Calculations on Ni5CuAl4 [#123] with MACE-MPA-0 (machine-learned potential) yield an elastic tensor component C44 of 115.7 GPa and a ν_VRH of 0.334.
With SevenNet-l3i5 (machine-learned potential), we obtain for Hf4Fe3Zn [#123] an elastic tensor component C44 of 18.59 GPa, a ν_VRH of 0.414, a polycrystalline longitudinal elastic wave velocity vl of 4.028 km/s, a transverse acoustic velocity vT in polycrystalline form of 1.546 km/s and a Debye temperature from elastic wave velocities of 206.5 K.
With GGA-PBEsol, we obtain for ordered Cd0.25Hg0.75Te [#160] an elastic tensor component C44 of 12.08 GPa, a ν_VRH of 0.350, a polycrystalline longitudinal elastic wave velocity vl of 2.863 km/s, a transverse acoustic velocity vT in polycrystalline form of 1.376 km/s and a Debye temperature from elastic wave velocities of 141.4 K.
With r²SCAN, we obtain for Rb2Cd2AsBi [#99] an elastic tensor component C44 of 8.58 GPa, a ν_VRH of 0.269, a polycrystalline longitudinal elastic wave velocity vl of 2.618 km/s, a transverse acoustic velocity vT in polycrystalline form of 1.472 km/s and a Debye temperature from elastic wave velocities of 152.2 K.
Calculations on ordered Cs0.5Rb0.5CaP [#99] with PET-OMat-S (machine-learned potential) yield an elastic tensor component C44 of 5.94 GPa, a ν_VRH of 0.290, a polycrystalline longitudinal elastic wave velocity vl of 3.546 km/s, a transverse acoustic velocity vT in polycrystalline form of 1.928 km/s and a Debye temperature from elastic wave velocities of 196.7 K.
Calculations on AgCu2SbTe4 [#121] with SevenNet-l3i5 (machine-learned potential) yield an elastic tensor component C44 of 13.53 GPa, a ν_VRH of 0.383, a polycrystalline longitudinal elastic wave velocity vl of 3.124 km/s, a transverse acoustic velocity vT in polycrystalline form of 1.360 km/s and a Debye temperature from elastic wave velocities of 146.4 K.
Calculations on ReRu3 [#194] with r²SCAN yield an elastic tensor component C44 of 212.1 GPa, a ν_VRH of 0.246, a polycrystalline longitudinal elastic wave velocity vl of 6.612 km/s, a transverse acoustic velocity vT in polycrystalline form of 3.837 km/s and a Debye temperature from elastic wave velocities of 529.1 K.
Calculations on Pb7Se3Te4 [#160] with MACE-MPA-0 (machine-learned potential) yield an elastic tensor component C44 of 30.75 GPa, a ν_VRH of 0.277, a polycrystalline longitudinal elastic wave velocity vl of 2.954 km/s, a transverse acoustic velocity vT in polycrystalline form of 1.640 km/s and a Debye temperature from elastic wave velocities of 169.3 K.
With SevenNet-l3i5 (machine-learned potential), we obtain for CuCoAl2 [#123] an elastic tensor component C44 of 74.98 GPa, a ν_VRH of 0.389, a polycrystalline longitudinal elastic wave velocity vl of 6.145 km/s, a transverse acoustic velocity vT in polycrystalline form of 2.621 km/s and a Debye temperature from elastic wave velocities of 380.6 K.
With MACE-MPA-0 (machine-learned potential), we obtain for MoNi3 [#166] (on the lattice of MoPd3) an elastic tensor component C44 of 21.32 GPa, a ν_VRH of 0.184, a polycrystalline longitudinal elastic wave velocity vl of 2.683 km/s, a transverse acoustic velocity vT in polycrystalline form of 1.670 km/s and a Debye temperature from elastic wave velocities of 220.5 K.
Calculations on Hf2NbCo9 [#166] with PET-OMat-S (machine-learned potential) yield an elastic tensor component C44 of 76.02 GPa, a ν_VRH of 0.300, a polycrystalline longitudinal elastic wave velocity vl of 5.123 km/s, a transverse acoustic velocity vT in polycrystalline form of 2.739 km/s and a Debye temperature from elastic wave velocities of 390.0 K.
With MACE-MPA-0 (machine-learned potential), we obtain for MnNiSe2O8 [#164] (remark: not the ground state) an elastic tensor component C44 of 17.19 GPa, a ν_VRH of 0.365, a polycrystalline longitudinal elastic wave velocity vl of 5.383 km/s, a transverse acoustic velocity vT in polycrystalline form of 2.482 km/s and a Debye temperature from elastic wave velocities of 349.0 K.
With SevenNet-0 (machine-learned potential), we obtain for Ta4Ni [#87] (remark: doubtful: it relaxed to a cell whose proportions differ from the given one's by over 8%) an elastic tensor component C44 of 38.70 GPa, a ν_VRH of 0.428, a polycrystalline longitudinal elastic wave velocity vl of 3.968 km/s, a transverse acoustic velocity vT in polycrystalline form of 1.403 km/s and a Debye temperature from elastic wave velocities of 184.9 K.
Calculations on InNi5 [#189] with SevenNet-0 (machine-learned potential) yield an elastic tensor component C44 of 55.83 GPa, a ν_VRH of 0.350, a polycrystalline longitudinal elastic wave velocity vl of 4.865 km/s, a transverse acoustic velocity vT in polycrystalline form of 2.338 km/s and a Debye temperature from elastic wave velocities of 339.7 K.
Calculations on MgHf4InC2 [#187] with PET-OMat-S (machine-learned potential) yield an elastic tensor component C44 of 42.19 GPa, a ν_VRH of 0.251, a polycrystalline longitudinal elastic wave velocity vl of 4.427 km/s, a transverse acoustic velocity vT in polycrystalline form of 2.551 km/s and a Debye temperature from elastic wave velocities of 321.8 K.
Calculations on Ba5Sb2OSe [#123] with SevenNet-0 (machine-learned potential) yield an elastic tensor component C44 of 14.30 GPa, a ν_VRH of 0.287, a polycrystalline longitudinal elastic wave velocity vl of 3.118 km/s, a transverse acoustic velocity vT in polycrystalline form of 1.703 km/s and a Debye temperature from elastic wave velocities of 167.4 K.